Calculated properties

Crystal; System; Theory; Remark; Result
non-crystalline In-Ga oxide of metal composition In:Ga = 2:1; "In atom (bonded to 6 O; 2.76 Å from the defect) at interstitial H (charge -1; as a hydroxyl; nearest metals In at 2.1 Å, In at 2.4 Å, In at 2.4 Å, In at 2.7 Å and In at 2.8 Å)"; r²SCAN; "such values missed their lab check, which had only other elements; a learned potential made the glass; the structure isn't a minimum in HSE06; it may ionize in a larger cell; metals trap two of the electrons, and in HSE06 such forms are almost never as stable as charge +1"; "quadrupole coupling C_Q of ¹¹⁵In 132 MHz; field-gradient asymmetry η 0.58"
amorphous In-Zn oxide (In:Zn = 1:3); In atom (bonded to 4 O at 2.02 to 2.13 Å), defect-free, quenched sample 6; r²SCAN with semicore states; "such values missed their lab check, which had only other elements; a learned potential made the glass"; quadrupole coupling C_Q of ¹¹⁵In 323 MHz
amorphous In-Zn oxide (In:Zn = 5:1); In atom (bonded to 5 O at 2.09 to 2.16 Å) (the higher in coupling of 2 such), defect-free, quenched sample 4; r²SCAN with semicore states; "such values missed their lab check, which had only other elements; a learned potential made the glass"; quadrupole coupling C_Q of ¹¹⁵In 244 MHz
In-Ga-Zn oxide (amorphous, 1:2:1 metal atomic ratio); "In atom (bonded to 5 O; to 6 O without the defect; 2.32 Å from the defect) at an O vacancy holding one H (charge -1; as H on metal; the missing O was bonded to 2 In, 1 Ga and 1 Zn; nearest metals Zn at 1.9 Å, In at 2.3 Å, In at 2.3 Å, Ga at 2.5 Å and In at 3.4 Å)"; HSE06 on r²SCAN geometries; "such values missed their lab check, which had only other elements; a learned potential made the glass; it may ionize in a larger cell; metals trap two of the electrons, and in HSE06 such forms are almost never as stable as charge +1; the sign means little, as η is near 1"; quadrupole coupling C_Q of ¹¹⁵In 308 MHz
non-crystalline In-Zn oxide of metal composition In:Zn = 2:1; "In atom (bonded to 5 O; 3.47 Å from the defect) at an O vacancy holding one H (charge +1; as H on metal; the missing O was bonded to 3 In; nearest metals In at 2.0 Å, In at 2.3 Å, In at 3.4 Å, In at 3.6 Å and In at 3.8 Å)"; r²SCAN; "such values missed their lab check, which had only other elements; a learned potential made the glass"; "quadrupole coupling C_Q of ¹¹⁵In -204 MHz; field-gradient asymmetry η 0.80"
In-Ga-Zn oxide (amorphous, 2:3:1 metal atomic ratio); "In atom (bonded to 6 O; 3.26 Å from the defect) at an O vacancy holding two H (charge 0; as two H on metals; the missing O was bonded to 1 In and 2 Ga; nearest metals Ga at 2.0 Å, In at 2.1 Å, Ga at 2.5 Å, In at 3.0 Å and Ga at 3.4 Å)"; LAK on r²SCAN geometries; "such values missed their lab check, which had only other elements; a learned potential made the glass; the sign means little, as η is near 1"; quadrupole coupling C_Q of ¹¹⁵In 180 MHz
In-Ga-Zn oxide (amorphous, 5:1:6 metal atomic ratio); "In atom (bonded to 5 O; to 6 O without the defect; 3.44 Å from the defect) at an O vacancy with one H 2.0 Å away (charge -1; as H on metal; the missing O was bonded to 1 In, 1 Ga and 1 Zn; the metals nearest to the vacant site are Zn at 1.6 Å, Ga at 1.7 Å, In at 2.3 Å, Zn at 3.4 Å and In at 3.4 Å)"; HSE06 on r²SCAN geometries; "such values missed their lab check, which had only other elements; a learned potential made the glass; it may ionize in a larger cell; metals trap two of the electrons, and in HSE06 such forms are almost never as stable as charge +1"; quadrupole coupling C_Q of ¹¹⁵In -280 MHz
non-crystalline InGaZnO4; "In atom (bonded to 5 O; 3.78 Å from the defect) at an O vacancy with one H 2.6 Å away (charge -1; as H on metal; the missing O was bonded to 1 In, 1 Ga and 1 Zn; the metals nearest to the vacant site are In at 1.5 Å, Ga at 1.6 Å, Ga at 2.6 Å, Ga at 3.5 Å and Ga at 3.6 Å)"; LAK on r²SCAN geometries; "such values missed their lab check, which had only other elements; a learned potential made the glass; the structure isn't a minimum in HSE06; metals trap two of the electrons, and in HSE06 such forms are almost never as stable as charge +1"; quadrupole coupling C_Q of ¹¹⁵In 245 MHz
amorphous In-Ga oxide (In:Ga = 3:1); "In atom (bonded to 6 O; 3.33 Å from the defect) at interstitial H (charge -1; as H on metal; nearest metals In at 1.8 Å, In at 1.9 Å, In at 2.9 Å, In at 3.2 Å and In at 3.3 Å)"; r²SCAN; "such values missed their lab check, which had only other elements; a learned potential made the glass; usually not the lowest form at this charge"; "quadrupole coupling C_Q of ¹¹⁵In 122 MHz; field-gradient asymmetry η 0.68"
amorphous In-Ga-Zn oxide (In:Ga:Zn = 4:1:1); In atom (bonded to 6 O at 2.06 to 2.44 Å), defect-free, quenched sample 7; r²SCAN with semicore states; "such values missed their lab check, which had only other elements; a learned potential made the glass; the sign means little, as η is near 1"; quadrupole coupling C_Q of ¹¹⁵In 175 MHz
In-Ga-Zn oxide (amorphous, 2:1:3 metal atomic ratio); "In atom (bonded to 6 O; 3.49 Å from the defect) at interstitial H (charge -1; as H on metal; nearest metals Zn at 1.6 Å, Zn at 1.7 Å, Zn at 2.8 Å, Zn at 2.8 Å and Ga at 3.0 Å)"; LAK on r²SCAN geometries; "such values missed their lab check, which had only other elements; a learned potential made the glass; usually not the lowest form at this charge; the sign means little, as η is near 1"; quadrupole coupling C_Q of ¹¹⁵In -209 MHz
non-crystalline In-Ga oxide of metal composition In:Ga = 1:1; "In atom (neighbours O at 2.08, 2.08, 2.10, 2.14 and 2.28 Å; nearest metal In at 3.03 Å; 2.28 Å from the defect) at an O vacancy (charge +2; the missing O was bonded to 1 In and 2 Ga; nearest metals Ga at 2.1 Å, In at 2.3 Å, Ga at 2.4 Å, Ga at 3.0 Å and In at 3.5 Å)"; HSE06 on r²SCAN geometries; "such values missed their lab check, which had only other elements; a learned potential made the glass"; "quadrupole coupling C_Q of ¹¹⁵In 310 MHz; field-gradient asymmetry η 0.35"